crystal  space group  case  functional  density of states within about 0.2 eV of the Fermi energy [states/eV per atom]  spin polarization near the Fermi level [%]  max. atomic spin moment ms [μ_B]  strain energy Es [meV atom⁻¹]  uniaxial stress (+ tensile, − compressive) [GPa]
orthorhombic Fe5Al3  #65  uniaxial [001] strain of -1.5%  PBEsol  0.951  -33.61  1.993  2.555  -5.020